## NaBiF4 (P4/mmm)
r²SCAN results
strain ε of the best symmetry-retaining coincidence lattice with Si(001): 1.8 %
MCIA on the silicon (001) substrate for mismatch up to 2%: 15 Å²
epitaxial strain on Si(001) (best simple symmetry-preserving lattice match): 1.8 %
epitaxial strain on Si(001) (best simple match): 1.8 %

## F-43m AlAs(110) on P43212 Cu2S(101), fit 2
r2SCAN+rVV10 with HSE06 band edges results
valence band offset (AlAs relative to Cu2S): -0.0330 eV
conduction band offset (AlAs relative to Cu2S): 0.630 eV